{"formula": "Cs3NaHg2F8", "sg": "P-3m1", "xc": "r²SCAN shifted to the HSE06 gap", "direct absorption onset at α = 1 μm⁻¹ [eV]": 4.77, "theoretical energy difference ΔE (absorption onset minus band gap) [eV]": 0.07, "direct absorption onset at α = 10 μm⁻¹ [eV]": 5.51, "absorption coefficient at 589 nm from direct transitions [per μm]": 0.00, "limiting efficiency of a 0.5-micrometre-thick solar cell based on the direct absorption spectrum [%]": 0.0}